{"formula": "In4PAs2Sb", "sg": "P-4m2", "xc": "PET-OMAD-S (machine-learned potential)", "compression modulus [GPa]": 52}
{"formula": "IrCu", "sg": "P4/nmm", "xc": "DFT (PBEsol)", "near-Fermi-level density of states (DOS, window half-width ≈ 0.2 eV) [states/eV per atom]": 0.722, "mean Fermi velocity ⟨vF⟩ [10⁵ m/s]": 3.320, "polycrystalline shear modulus in the Voigt-Reuss-Hill approximation [GPa]": 115.8, "Hill-averaged Young's modulus [GPa]": 300.2, "elastic stiffness c11 [GPa]": 437.9, "elastic stiffness c12 [GPa]": 167.6}
{"formula": "BaCaOTe", "sg": "P6_3mc", "xc": "BEEF-vdW", "E_f [eV per atom]": -2.2}
{"formula": "SrAg2GaGe", "sg": "I4mm", "xc": "DFT (r2SCAN)", "ρλ product along [001] [10⁻¹⁶ Ω m²]": 10.38}
{"formula": "Ba2HgO2Br2", "sg": "C2/m", "case": "uniaxial strain ε = +2.4% along [001]", "xc": "r²SCAN+D4", "remark": "without LO-TO splitting", "highest-frequency Γ mode without LO–TO splitting [1/cm]": 588}
{"formula": "Nb2CuCS2", "sg": "P3m1", "case": "(11-20) biaxial strain, ε = -1%", "xc": "PBEsol+DMFT", "maximum long-time d-shell magnetic moment in the paramagnetic phase [μB]": 0.085, "maximum instantaneous local moment of a d shell [μB]": 1.674, "mass enhancement factor": 1.065}
{"formula": "Fe5Ru", "sg": "C2/m", "xc": "DFT (r2SCAN)", "total magnetic moment per atom [μ_B/atom]": 2.3}
{"formula": "ordered MgSe0.5Te0.5", "sg": "P4/mmm", "xc": "PET-MAD-S 1.6+D3(BJ) (machine-learned potential)", "compression modulus [GPa]": 57}
{"formula": "HfTaW", "sg": "Imma", "xc": "hybrid DFT (HSE06)", "lowest zone-centre optic mode frequency (negative when imaginary) [1/cm]": 107.5}
{"formula": "MoAl", "sg": "P6_3/mmc", "case": "lattice fixed to that of TaAl", "xc": "DFT (LDA)", "near-Fermi-level density of states (DOS, window half-width ≈ 0.2 eV) [states/eV per atom]": 0.735, "mean Fermi velocity ⟨vF⟩ [10⁵ m/s]": 5.234}
{"formula": "ordered In0.5Al0.5N", "sg": "P3m1", "case": "uniaxial strain ε = +0.5% along [0001]", "xc": "PET-MAD-S 1.6 (machine-learned potential)", "E_strain [meV per atom]": 0.327, "tension-positive uniaxial stress [GPa]": 1.584}
{"formula": "gamma-GeSi2N4", "case": "pressure: 7.5 GPa", "xc": "DFT (PBEsol)", "lowest zone-centre optic mode frequency (negative when imaginary) [1/cm]": 264.7, "mean κ_lat (T = 300 K) [W/mK]": 110.1, "lattice thermal conductivity (κxx + κyy + κzz)/3 at 300 K with one isotope per element [W/mK]": 122.4}